DFT results

wurtzite gallium mononitride, Sc_Ga-Si_Ga, charge +1, C1 symmetry, local vibrational mode: the 3rd highest of 7, mainly a stretch of N-Si
functional: r2SCAN meta-GGA
remark: may lie within the host's longitudinal optical band
Δω_harm (²⁸Si→³⁰Si at defect Si): -3.7 cm⁻¹
change in harmonic vibrational frequency upon ¹⁵N labeling of one ¹⁴N located 1.78 Å from the Si of the defect: -14.1 cm⁻¹

zinc-blende gallium monoarsenide in F4̄3m, O_As-Si_As, charge 0, Cs symmetry, local vibrational mode: the 4th highest of 6
functional: r2SCAN meta-GGA
Δω_harm (¹⁶O → ¹⁸O at the defect O): -20.3 cm⁻¹